Computed values

Mo diffusion along the coincidence interface of Rh(111) with O-terminated α-quartz SiO2(0001), matched at 13:4 surface cells, rotated by 13.9°, SiO2 strained by -1.5% and -1.5% | PBEsol (remark: the same calculation in r2SCAN missed its lab check; an idealized interface; metastable, as the host can rebuild around the defect; not relaxed in its magnetic state) | energy of the Mo interstitial or interstitialcy above the most stable state of Mo there 1.27 eV